When Au₉Zn₂ (No. 12) is calculated with vdW-DF-cx, the density of states N(E) averaged over approximately E_F ± 0.4 eV is 0.273 states/eV per atom.
We ran rev-vdW-DF2 on VMo₂PtTe₈ (No. 10) and found that its density of states N(E) averaged over approximately E_F ± 0.4 eV is 0.653 states/eV per atom, its spin polarization around the Fermi energy is 17.89 % and its maximum spin magnetic moment on a single atom is 1.519 μB.